Computed values

Dy<sub>2</sub>SbSe (space group R-3m) by r2SCAN+rVV10 => E<sub>form</sub> -1.7 eV/atom